* Li$_{16}$TaNbP$_{8}$O (space group R3, No. 146), neutral vacancy on the Li sublattice (VLi) (site 3 of 8), 27-atom simulation cell, with respect to the elemental phases: WC (remark: doubtful: it includes the strain energy of another functional's geometry) formation energy E$_{f}$ 2.19 eV
* 6R-PbI$_{2}$: DFT-LDA electron band mass 0.31 mₑ
* Ta2NbGe6 (space group C222), (001) surface, 20.3 Å film: vdW-DF-cx near-Fermi-level density of states (DOS, window half-width ≈ 0.2 eV) 0.563 states/eV per atom
* ordered Ga$_{0.5}$Al$_{0.5}$As$_{0.5}$P$_{0.5}$(010) surface (space group Cm, No. 8), 17.7 Å thin film: HSE06@PBE EA 4.01 eV
* ordered SrHf$_{0.5}$Zr$_{0.5}$O$_{3}$(100) surface (space group I4/m, No. 87), 5.7 Å thin film: DFT (PBEsol) EA 1.66 eV
* ZrTiSi2, (100) film, about 7 Å thick (on the ordered crystal's own axes): DFT (PBEsol) electron work function 3.78 eV
* Al$_{2}$GaP$_{2}$As (space group Imm2, No. 44): DFT (PBE) (remark: doubtful: it includes the strain energy of another functional's geometry) formation energy -0.51 eV/atom
* MnS (space group R$\bar{3}$m, No. 166): DFT (PBE) max. atomic spin moment m$_{s}$ 4.081 Bohr magnetons [experimental value: MnS (α, Fm-3m): ordered moment 5 μB (for Mn, low temperature, neutron diffraction)]